First-principles data

| Crystal | Case | Theory | BEEF-vdW ensemble standard deviation of the H2O adsorption energy [eV] | BEEF-vdW ensemble standard deviation of the NH3 adsorption energy [eV] | Spread of the binding energy difference between adsorbed H2O and NH3 across the BEEF-vdW ensemble [eV] |
|---|---|---|---|---|---|
| (101) anatase TiO2 surface | slab: large | the study of adsorption in BEEF-vdW (on RPBE's structures) | 0.24 | 0.23 | 0.03 |